Simulation summary

1. TiNbC2 (R-3m), (10-10) surface, 4.5 Å film: PBEsol electronic density of states near the Fermi level (within about 0.2 eV) 0.691 states/eV per atom
2. gold dioxide, film with its surfaces parallel to the (001) planes, thickness of about 7 Å, with substitution of the outermost Au by Cu: revPBE electronic density of states near the Fermi level (within about 0.2 eV) 1.951 states/eV per atom
3. TiVO4 (Cmmm), (010) surface, 13.2 Å film: PW91 electronic density of states near the Fermi level (within about 0.2 eV) 0.361 states/eV per atom, near-EF spin polarization 99.99 %, maximum atom-resolved spin moment 1.083 μ_B
4. MgLiSn (F-43m, No. 216): PBE electronic density of states near the Fermi level (within about 0.2 eV) 0.428 states/eV per atom, average band velocity magnitude at EF 8.398 10⁵ m/s
5. H2CoO2 (P-3m1, No. 164), 2D sheet, 2 ML: rev-vdW-DF2 (remark: doubtful: the average over energy may be far from the value at the Fermi level itself, and can even change the other way) electronic density of states near the Fermi level (within about 0.2 eV) 0.883 states/eV per atom
6. Ni2GeSi (Pmm2, No. 25), (110) facet, slab thickness = 4.5 Å: PBEsol electronic density of states near the Fermi level (within about 0.2 eV) 0.407 states/eV per atom
7. Th3Si2 (P4/mbm, No. 127), (101) facet, slab thickness = 7.3 Å: r²SCAN electronic density of states near the Fermi level (within about 0.2 eV) 0.840 states/eV per atom
8. MnGaGe (P4/nmm, No. 129), (100) facet, slab thickness = 3.9 Å: PBE electronic density of states near the Fermi level (within about 0.2 eV) 0.626 states/eV per atom, maximum atom-resolved spin moment 3.063 μ_B